Computed values

Compound, Space group, Case, Functional, Quadrupole coupling eQVzz/h of ¹¹B [MHz], Net spin on the atom (in its Voronoi cell) [electrons]
BN, F-43m, "(V_{N} + Si_{B}) complex, charge +1, spin 1/2, about Cs symmetry, nucleus: B with 4 N at 1.56 to 1.57 Å, 2.49 Å from the atom with the most spin, mean of 2 alike", r2SCAN on HSE06 geometries, 0.24, 0.011